optB88-vdW//rev-vdW-DF2 gives the reaction CH2OH* → CH2* + OH* on Ru(10-11) (remark: not checked against measurements) a surface reaction energy ΔE, each adsorbate in its own cell of -1.12 eV.